First-principles data

Cs1 S2 Sc1 (R3̄m) was studied in r2SCAN+rVV10, where its second-order elastic constant C11 equals 96.9 GPa, its second-order elastic constant C12 equals 27.9 GPa, its second-order elastic constant C13 equals 28.4 GPa, its second-order elastic constant C33 equals 116 GPa, its second-order elastic constant C44 equals 32.0 GPa and its second-order elastic constant C14 equals 11.0 GPa.